1. low-density amorphous structure of InGaZnO<sub>4</sub> at 5.53 grams per cubic centimetre, In atom (bonded to 4 O; 3.80 Å from the defect) at interstitial H (charge +1; as a hydroxyl; nearest metals Ga at 2.4 Å, Ga at 2.5 Å, In at 2.7 Å, Ga at 2.8 Å and In at 3.5 Å): LAK on r²SCAN geometries (remark: such values missed their lab check, which had only other elements; a learned potential made the glass) quadrupole coupling C_Q of ¹¹⁵In 137 MHz